DFT results

Measurements on ZrSSe (P-3m1) find a band gap of 1.46 eV (single crystal, n-type, approximate). With rVV10, we obtain for a neutral vacancy on the Zr sublattice (next to 2 S and 4 Se) in ZrSSe (P2/m) (24-atom cell) a calculated maximum bandgap in the neighbourhood of the Fermi energy of 0.382 eV and a calculated energy of the lowest unoccupied state relative to the highest occupied state of 0.382 eV. Calculations on LaInZnTe3 (P21/m) with r²SCAN yield a bulk elastic modulus of 20 GPa. Calculations on the (110) surface of Tl2ZrBr6 (C2/m) (11.9 Å film) with r²SCAN (remark: doubtful: the cells may differ in a second way, such as a distortion that only some of them made, so their differences needn't come from the stated change) yield an electron affinity (EA) of 4.01 eV. Calculations on a Mn substitutional on Ni in Nb3NiS6 (P6322) (1 in 4) with PET-OMat-S (machine-learned potential) yield an energy of substitution of -0.86 eV. With r²SCAN, we obtain for a vanadium substitutional on Mo in Mo2CrMn3 (R-3m) (1 in 8) (remark: doubtful: the cells may be in different spin or electronic states, so their differences needn't come from the stated change) an energy of substitution of -2.36 eV. With SCAN+rVV10, we obtain for Ca5RhPd4 (P4/mmm) an electronic DOS in a window of about ±0.2 eV centered on the Fermi energy of 0.345 states/eV per atom. With r²SCAN, we obtain for neutral Cu on the Zn site (4-fold site) in Ca2Cu4Zn3Al (P-4m2) (30-atom cell) a mean outward displacement of first-shell atoms from the defect site of -0.003 Å and a maximum host-atom displacement of 0.102 Å. Calculations on Hf4Ir4Co4ZnIn3 (P-43m) with GGA-PBEsol yield an atomic volume of 15.4 Å³/atom. With HSE, we obtain for a Te substitutional on As (next to 1 Al and 3 Ga) in Ga2Al2AsSb3 (Pm) (1 in 4) (remark: doubtful: it includes the strain energy of another functional's geometry) an energy of substitution of 0.95 eV. As measured, bulk LaRuSn3 (Pr3Rh4Sn13 type, Pm-3n) has a band gap of 0 eV (a metal, no gap). Calculations on LaRuSn3(100) (I4mm) (7.1 Å film) with DFT-LDA yield a calculated bandgap energy of 0.00 eV. Calculations on a W substitutional on Ag in AgNCO (P21/m) (1 in 8) with r²SCAN+D3(BJ)-ATM (remark: doubtful: it includes the strain energy of another functional's geometry) yield an energy of substitution of 3.97 eV. Calculations on a two-dimensional (2D) nanosheet of TaMoS4 (Pc) (2 layers) with r²SCAN+SOC yield a calculated bandgap energy of 0.00 eV.